DFT results

r²SCAN gives a N interstitial in 4H-carborundum [No. 186] (4H polytype, charge -1, C1 symmetry, local vibrational mode: the 2nd highest of 2) (remark: may lie within the host's longitudinal optical band) a ν_harm(¹⁵N) − ν_harm(¹⁴N) for isotopic substitution of the defect N of -7.6 cm^-1 and a Δν_harm (¹²C→¹³C, one C at 1.44 Å from defect N) of -12.7 cm^-1.